Calculated properties

the reaction Ti(CH3)(Cp)* → Ti(CH3)* + (Cp)* on Si/Ti-terminated Ti5Si3(0001) was studied in optB88-vdW//rev-vdW-DF2 (remark: the same calculation in rev-vdW-DF2 missed its lab check; the program warned about an electronic state; the saddle has no imaginary mode on a rigid slab), where its energy barrier for the surface reaction from the adsorbed initial state equals 0.80 eV.

Within optB88-vdW//rev-vdW-DF2, the reaction AlCl3* → AlCl2* + Cl* on Al-terminated RuAl(100) precovered with 1.9 dmbd per nm² (1.61 nm² cell, dmbd: 2,3-dimethylbutadiene) (remark: the same calculation in rev-vdW-DF2 missed its lab check on clean surfaces' barriers; the saddle has no imaginary mode on a rigid slab; the layer rearranges into a higher form than its reference, and a lower one may exist) is found to have an energy barrier for the surface reaction from the adsorbed initial state of 1.05 eV and a transition-state energy relative to the gas-phase reactant of -1.53 eV.

CO_ads → C_ads + O_ads on Mo(110) (F precoverage = 10.7 nm⁻²) (A = 1.12 nm²) was studied in r2SCAN+rVV10//rev-vdW-DF2 (remark: the same calculation in rev-vdW-DF2 missed its lab check on clean surfaces' barriers; the layer rearranges into a higher form than its reference, and a lower one may exist; the layer has a lower arrangement that the search missed), where its energy barrier for the surface reaction from the adsorbed initial state equals 1.05 eV.

Within RPBE//rev-vdW-DF2, Ni(CO)2* → Ni(CO)* + CO* on Al-terminated NiAl(100) is found to have an energy barrier for the surface reaction from the adsorbed initial state of 0.73 eV.

the decomposition of TaBr5* to TaBr4* + Br* over aluminum-terminated Al3Ta(110) with preadsorbed hydrogen (17.2 atoms/nm²) (A = 1.4 nm²) was studied in optB88-vdW//rev-vdW-DF2 (remark: the same calculation in rev-vdW-DF2 missed its lab check on clean surfaces' barriers; the surface itself rearranges; the layer rearranges into a higher form than its reference, and a lower one may exist; it may split as it lands; the saddle has no imaginary mode on a rigid slab; the search may have missed a lower arrangement of the layer; may include a further rebuilding of the surface; the saddle is mainly another motion than the bond's breaking), where its energy barrier for the surface reaction from the adsorbed initial state equals 0.31 eV.

Within RPBE//rev-vdW-DF2, the dissociation of CH3F* into CH3* and F* on the Si-terminated HfSi(210) surface (lattice parameters b < c < a) (remark: a structure isn't fully relaxed) is found to have an energy barrier for the surface reaction from the adsorbed initial state of 0.51 eV and a transition-state energy relative to the gas-phase reactant of 0.34 eV.

the reaction C2H6* → C2H5* + H* on Al-terminated D023-ZrAl3(110) was studied in r2SCAN+rVV10//rev-vdW-DF2 (remark: the same calculation in rev-vdW-DF2 missed its lab check), where its energy barrier for the surface reaction from the adsorbed initial state equals 1.36 eV and its transition-state energy relative to the gas-phase reactant equals 1.16 eV.

the reaction CH3CH2CH2CH* → CH3CH2CH2C* + H* on Al/Cu-terminated θ-CuAl2(101) was studied in r2SCAN+rVV10//rev-vdW-DF2 (remark: the same calculation in rev-vdW-DF2 missed its lab check), where its energy barrier for the surface reaction from the adsorbed initial state equals 1.08 eV.

the reaction Rh(CH2CHCHCH)* → Rh* + CH2CHCHCH* on Rh(100) was studied in rev-vdW-DF2 (remark: this method missed its lab check), where its energy barrier for the surface reaction from the adsorbed initial state equals 0.30 eV.

Within r2SCAN+rVV10//rev-vdW-DF2, CH4* → CH3* + H* on Ni/Si-terminated NiSi(111) with 5.2 CH3/nm² preadsorbed (A = 1.16 nm²) (remark: the same calculation in rev-vdW-DF2 missed its lab check on clean surfaces' barriers) is found to have an energy barrier for the surface reaction from the adsorbed initial state of 1.69 eV, a reverse activation energy relative to the separately adsorbed products of 0.88 eV, a transition-state energy relative to the gas-phase reactant of 1.52 eV and a ΔETS relative to the clean surface (gas-phase reference for both) of 0.59 eV.

the reaction Ir(hfac)(CO)2* → Ir(hfac)(CO)* + CO* on Ir(111) precovered with 23.0 B per nm² (1.61 nm² cell, hfac: hexafluoroacetylacetonate) was studied in r2SCAN+rVV10//rev-vdW-DF2 (remark: the same calculation in rev-vdW-DF2 missed its lab check on clean surfaces' barriers; the surface itself rearranges; the layer rearranges into a higher form than its reference, and a lower one may exist; the layer has a lower arrangement that the search missed; the search may have missed a lower arrangement of the layer), where its energy barrier for the surface reaction from the adsorbed initial state equals 0.94 eV.

Within r2SCAN+rVV10//rev-vdW-DF2, the reaction BH2OCH(CH2N(CH3)2)(CH3)* → BHOCH(CH2N(CH3)2)(CH3)* + H* on Ni(111) (remark: the same calculation in rev-vdW-DF2 missed its lab check; a lower, chelated state may have been missed) is found to have an energy barrier for the surface reaction from the adsorbed initial state of 0.04 eV.

Within optB88-vdW//rev-vdW-DF2, the reaction SiH2Cl2* → SiHCl2* + H* on Si-terminated NiSi2(111) precovered with 1.7 PF3 per nm² (1.15 nm² cell) (remark: the same calculation in rev-vdW-DF2 missed its lab check on clean surfaces' barriers; an adsorbed state may be short-lived) is found to have an energy barrier for the surface reaction from the adsorbed initial state of 0.51 eV and a reverse activation energy relative to the separately adsorbed products of 1.38 eV.

Within RPBE//rev-vdW-DF2, the reaction MoH2Cp2* → MoHCp2* + H* on Si-terminated tetragonal MoSi2(112) precovered with 4.8 CH3 per nm² (1.65 nm² cell) (remark: the surface itself rearranges; the layer rearranges into a higher form than its reference, and a lower one may exist; the reactant is unbound in this method, so this means little) is found to have an energy barrier for the surface reaction from the adsorbed initial state of 2.60 eV.

the reaction H2* → 2 H* on Si-terminated PtSi(011) (axes b < a < c) precovered with 5.1 CH3 per nm² (A = 1.58 nm²) was studied in optB88-vdW//rev-vdW-DF2 (remark: the same calculation in rev-vdW-DF2 missed its lab check on clean surfaces' barriers), where its energy barrier for the surface reaction from the adsorbed initial state equals 0.89 eV, its reverse activation energy relative to the separately adsorbed products equals 0.66 eV, its transition-state energy relative to the gas-phase reactant equals 0.82 eV and its ΔETS relative to the clean surface (gas-phase reference for both) equals 0.39 eV.

Within rev-vdW-DF2, bond scission in Al(CH3)3* to give Al(CH3)2* and CH3* on Al-terminated Al3Ti(110) with a pre-existing F adlayer of 15.0 atoms per nm² (A = 1.4 nm²) (remark: this method missed its lab check on clean surfaces' barriers; the surface itself rearranges; the layer has a lower arrangement that the search missed; the saddle has no imaginary mode on a rigid slab; may include a further rebuilding of the surface; the saddle is mainly another motion than the bond's breaking) is found to have an energy barrier for the surface reaction from the adsorbed initial state of 0.61 eV.

the reaction Co(acac)2* → Co(CH3C(O)CHC(CH2)O)(acac)* + H* on Co/Si-terminated CoSi(100) precovered with 14.1 Si per nm² (1.56 nm² cell, acac: acetylacetonate) was studied in RPBE//rev-vdW-DF2 (remark: the surface itself rearranges; an adsorbed state may be short-lived; the reactant is unbound in this method, so this means little), where its energy barrier for the surface reaction from the adsorbed initial state equals 1.26 eV.

Within r2SCAN+rVV10//rev-vdW-DF2, the reaction AlH(iPr-amd)* → Al(iPr-amd)* + H* on Co(0001) (iPr-amd: N,N'-diisopropylacetamidinate) (remark: the same calculation in rev-vdW-DF2 missed its lab check; its magnetic state may differ from rev-vdW-DF2's) is found to have an energy barrier for the surface reaction from the adsorbed initial state of 0.45 eV.

Within rev-vdW-DF2, the reaction SiN(CH3)2* → N(CH3)2* + Si* on Sc/Si-terminated ScSi(010) (axes c < a < b) (remark: this method missed its lab check) is found to have an energy barrier for the surface reaction from the adsorbed initial state of 0.35 eV.

the surface reaction CHCCHCHC* → CHCCH* + CHC* on the N termination of ε-phase TaN(10-11) was studied in rev-vdW-DF2 (remark: this method missed its lab check; the barrier may be far too high, as the path may not begin at the reactant's lowest pose), where its energy barrier for the surface reaction from the adsorbed initial state equals 1.01 eV.

Within RPBE//rev-vdW-DF2, the reaction Sc(MeCp)3* → Sc(MeCp)2* + (MeCp)* on Al/Sc-terminated Al3Sc(111) precovered with 3.4 C2H5 per nm² (2.03 nm² cell) (remark: the surface itself rearranges; the layer rearranges into a higher form than its reference, and a lower one may exist; the barrier may be too high, as the path starts above the reactants' lowest state; only an estimate, as no saddle converged; the reactant is unbound in this method, so this means little) is found to have an energy barrier for the surface reaction from the adsorbed initial state of 1.99 eV.

Within rev-vdW-DF2, the reaction Ru(Me-amd)2* → Ru(CH3NC(CH3)NCH2)(Me-amd)* + H* on Ru(10-15) (Me-amd: N,N'-dimethylacetamidinate) (remark: this method missed its lab check; the barrier may be far too high, as the path may not begin at the reactant's lowest pose) is found to have an energy barrier for the surface reaction from the adsorbed initial state of 0.77 eV.

CNH2(a) → NH2(a) + C(a), CoSi2(110), Co/Si termination was studied in optB88-vdW//rev-vdW-DF2 (remark: the same calculation in rev-vdW-DF2 missed its lab check), where its energy barrier for the surface reaction from the adsorbed initial state equals 1.53 eV.

SiBr2Cl2* → SiBrCl2* + Br* on Si-terminated ZrSi2(021) (c < a < b) was studied in rev-vdW-DF2 (remark: this method missed its lab check; DFT didn't follow the whole path), where its energy barrier for the surface reaction from the adsorbed initial state equals 0.18 eV and its transition-state energy relative to the gas-phase reactant equals -0.27 eV.